[HSE06-D3//r²SCAN+rVV10] HfCp(NMe2)3 adsorbed on Si(100)-(2×1), with one F on each dimer atom, coverage 0.85 per nm², reacted: split into HfC9H17N2F (with F from the surface, unbound) and C2H6N (on Si), 1 Hf-N bond opened (remark: not checked against measurements; other products may be lower): reactive chemisorption energy, gas-phase reference (negative = exothermic) = -1.79 eV
[ωB97M-V//r²SCAN+rVV10] 3-hexyne adsorbed on dried amorphous SiO2, with strained, exposed Si and 1.4 free OH per nm², coverage 0.69 per nm², reacted: 1 of its C on 1 Si, 1 of its C on 1 O, inserted into a surface bond, and in the surface 1 Si-O bond opened (remark: the same calculation in r2SCAN+rVV10 missed its lab check; one small patch, and a learned potential made the glass; the surface is metastable, as it has a lower form; other products may be lower): reactive chemisorption energy, gas-phase reference (negative = exothermic) = -1.98 eV